{"compound": "Fe3CoPdNi3", "space_group": "Pmm2", "method": "DFT (r2SCAN)", "density of states within about 0.4 eV of the Fermi level [states/eV per atom]": 0.694, "spin polarisation near the Fermi level [%]": -63.31, "largest spin moment on one atom [μB]": 3.180}
{"compound": "La4YGa5", "space_group": "P4/mmm, tetragonal", "system": "(101) surface, film 14.4 angstroms in thickness", "method": "hybrid DFT (HSE06)", "remark": "doubtful: it includes the strain energy of another functional's geometry", "surface energy [J/m2]": 1.19}
{"compound": "NbVMo3", "space_group": "C2/c", "system": "Ti substituting for Mo (next to 7 Mo, 6 Nb and 1 V), 1 in 18", "method": "DFT (PBEsol)", "density of states within about 0.4 eV of the Fermi level [states/eV per atom]": 0.705}
{"compound": "VNbO4", "space_group": "Pbcn, orthorhombic", "method": "hybrid DFT (HSE06)", "remark": "doubtful: it includes the strain energy of another functional's geometry", "formation energy [eV/atom]": -2.75}
{"compound": "KNaGeO3", "space_group": "Pna21, orthorhombic", "method": "hybrid DFT (HSE06)", "calculated widest gap near the Fermi level [eV]": 4.965, "calculated gap between filled and empty levels [eV]": 4.965}
{"compound": "CoAgCu4", "space_group": "P4mm", "system": "(110) surface, 5.5 Å film", "method": "r²SCAN+rVV10", "work function [eV]": 4.58}
{"compound": "HfZrW2C4", "space_group": "C2/m, monoclinic", "system": "(010) surface, film 7.9 angstroms in thickness", "method": "HSE12s", "remark": "doubtful: it includes the strain energy of another functional's geometry", "surface energy [J/m2]": 3.21}
{"compound": "Ta3MoN2", "space_group": "P3m1, trigonal", "system": "carbon-for-nitrogen substitution (next to 6 Ta), 1/8 substitution", "method": "DFT (r2SCAN)", "density of states within about 0.4 eV of the Fermi level [states/eV per atom]": 0.482}
{"compound": "Pt4SeS5Te2", "space_group": "P1, triclinic", "method": "r²SCAN+D3(BJ)", "formation energy [eV/atom]": -0.45}
{"compound": "Al7P6As", "space_group": "R3m, rhombohedral", "system": "neutral vacancy on the phosphorus sublattice (site 5 of 6), 56-atom simulation cell", "method": "LAK", "remark": "doubtful: the moment doesn't fit the electron count, so bands are partly filled on this k-mesh", "net spin moment of the cell [μB]": 0.779, "largest spin moment on one atom [μB]": 0.064}
{"compound": "Cd3HgTe4", "space_group": "Amm2", "system": "As substituting for Te (next to 4 Cd), 1 in 16", "method": "DFT (LDA)", "calculated gap between filled and empty levels [eV]": 0.000}
{"compound": "In2Al9GeAs2Sb10", "space_group": "Cm, monoclinic", "system": "two solute atoms far from each other", "method": "r²SCAN+D3(BJ)", "interaction energy of the pair (negative for attraction) [eV]": 0.147}
{"compound": "Ga2PSb", "space_group": "Cm", "method": "hybrid DFT (HSE06)", "calculated band gap [eV]": 1.05}
{"compound": "InAl3P2As2", "space_group": "Cm", "system": "Sb substituting for P (next to 3 Al and 1 In), 1 in 8", "method": "MACE-MPA-0 (machine-learned potential)", "substitution energy [eV]": 0.92}
{"compound": "Fe4ZnGa", "space_group": "C2/m, monoclinic", "system": "(010) surface, film 6.0 angstroms in thickness", "method": "hybrid DFT (HSE06)", "calculated band gap [eV]": 0.00}
{"compound": "LaScP", "space_group": "I4/mmm, tetragonal", "system": "lutetium-for-scandium substitution, 1/10 substitution", "method": "r²SCAN+SOC", "density of states within about 0.4 eV of the Fermi level [states/eV per atom]": 1.101}
{"compound": "Zr4FeCu3", "space_group": "P4/mmm", "system": "(110) surface, 11.3 Å film", "method": "DFT (r2SCAN)", "density of states within about 0.2 eV of the Fermi level [states/eV per atom]": 0.768, "spin polarisation near the Fermi level [%]": -11.45, "largest spin moment on one atom [μB]": 2.079}
{"compound": "Sc4SiPS2", "system": "thin film exposing the (100) face, thickness ≈ 10 Å", "method": "WC", "work function [eV]": 3.76}
{"compound": "MgZn3Cd2S4Se2", "space_group": "P1, triclinic", "method": "hybrid DFT (HSE06)", "median energy of the optical transitions [eV]": 7.193, "energy of mixing from Mg2CdS2Se and Zn2CdS2Se in the Cmc21 structure [meV/atom]": 2.597}
{"compound": "Sr2Au3Ga6", "space_group": "P-62m", "method": "DFT (PBEsol)", "bulk modulus [GPa]": 68}
{"compound": "YSc2GaN4", "space_group": "R3m, rhombohedral", "system": "neutral yttrium on the scandium site (site 3 of 4), 48-atom supercell, referenced to the pure elements", "method": "DFT (r2SCAN)", "formation energy [eV]": 0.56}
{"compound": "TaMo4S10", "space_group": "Cm, monoclinic", "system": "free-standing 2D crystal, number of layers: 2", "method": "HSE06+D3(BJ)", "density of states within about 0.2 eV of the Fermi level [states/eV per atom]": 0.162}
{"compound": "BiSbTe3", "space_group": "C2/m, monoclinic", "system": "phosphorus-for-tellurium substitution (next to 4 Te), 16.7% P substitution", "method": "hybrid DFT (HSE06)", "density of states within about 0.4 eV of the Fermi level [states/eV per atom]": 0.333}
{"compound": "B1 ScSe", "system": "tellurium-for-selenium substitution, 1/16 substitution", "method": "BEEF-vdW", "substitution energy [eV]": 1.15}